Calculated properties

## diamond-cubic Ge (Fd-3m)
DFT-r2SCAN results
longitudinal speed of sound in a polycrystal: 5.225 km/s
transverse speed of sound in a polycrystal: 3.218 km/s
elastic Debye temperature: 372.6 K
lab value: longitudinal speed of sound 5.41 km/s, transverse speed of sound 3.18 km/s (298 K, quasi-isotropic), Debye temperature 366 K

## (001)-oriented β-cobalt surface, 5.2 Å thick film
revPBE results
net moment: 1.77 μB/atom

## (11-20)-oriented Al4AsP2Sb surface (#160), 10.1 Å thick film
PBEsol+D3(BJ) results
remark: doubtful: it includes the strain energy of another functional's geometry
surface energy: 0.97 J/m2

## Al2C2Ta3Ti (#156), neutral Ti-site vacancy, 32-atom simulation cell
DFT-PBEsol results
density of states within about 0.4 eV of the Fermi level: 0.338 states/eV per atom

## Cl4Na2Ni (#55)
revPBE results
largest spin moment on one atom: 1.516 μB

## (11-20)-oriented InO4ScZn surface (#160), 6.8 Å thick film
DFT-PBEsol results
ionization energy: 5.48 eV

## InGaN2 (P3m1), (11-20) surface, 10.1 Å film
DFT-PBEsol results
ionization energy: 5.44 eV

## ZrO2 (zirconium oxide) (#137), (100)-oriented surface, 14.3 Å thick film
DFT-PBE results
remark: doubtful: it includes the strain energy of another functional's geometry
surface energy: 1.07 J/m2
lab value: ZrO2 (tetragonal, P42/nmc): mean surface energy 0.9 J/m² (powder, nanostructure, surface enthalpy, nanocrystalline, area from XRD crystallite size, oxide melt solution calorimetry)

## GaAlAs2 (P3m1), Ge substituting for Ga (site 2 of 3), 1 in 9
DFT-PBEsol results
remark: doubtful
net spin moment of the cell: 0.245 μB
largest spin moment on one atom: 0.032 μB

## Sn3SeS5 (R3), sheet, 1 layer
DFT-HSE06 results
calculated band gap: 2.17 eV

## Pt2SSe3 (#6)
DFT (LDA) results
density of states within about 0.2 eV of the Fermi level: 0.163 states/eV per atom

## (100)-oriented CrCuF4 surface (#65), 6.8 Å thick film
DFT-PBE results
mean distance to the nearest neighbour: 1.965 Å
distance between the film's outermost nuclei: 6.204 Å
shortest distance between two atoms: 1.916 Å

## Sb2Se2Te (#160), two-dimensional structure, thickness 1 layer
HSE06@PBE results
calculated smallest direct gap: 1.290 eV

## AlBN2 (#8)
DFT-PBEsol results
volume: 8.6 Å³/atom

## (100)-oriented Co2Cr surface (#139), 9.8 Å thick film
DFT-PBEsol results
remark: doubtful
density of states within about 0.2 eV of the Fermi level: 1.682 states/eV per atom

## hcp In (P63/mmc), (0001) surface, 15.8 Å film
DFT-r2SCAN results
work function: 3.92 eV
lab value: In (tetragonal, In type, I4/mmm): work function 4.08 eV